compound & symmetry & case & theory & electron affinity [eV] \\
\hline
BaCa$_{2}$F$_{6}$ & No. 164 & (10$\bar{1}$0) surface plane, 14.0 Å thick & HSE06@PBE & 0.96 \\